Simulation summary

C6H4ClNO (P21), at 1.5 GPa; r2SCAN+D4 (remark: doubtful); electron band mass 5.11 m₀
SnMgO2 (P21/m); DFT-PBEsol; electron band mass 0.64 m₀
Sr3Ga2O6 (I4/mmm); LAK; electron band mass 0.40 m₀
AlCuS2 (R-3m); mBEEF; electron band mass 0.41 m₀; vs observed: AlCuS2 (I-42d): electron mass = 0.12 m_e (single crystal, exciton reflectivity analysis)